Computed values

YAgMgTe3 (P2_1/m, No. 11), electron carriers / HSE06 + SOC / Seebeck coefficient S at T = 900 K and doping concentration 1e+18 cm⁻³: -503 μV/K / Seebeck coefficient S at T = 900 K and doping concentration 1e+19 cm⁻³: -337 μV/K / Seebeck coefficient S at T = 900 K and doping concentration 1e+20 cm⁻³: -151 μV/K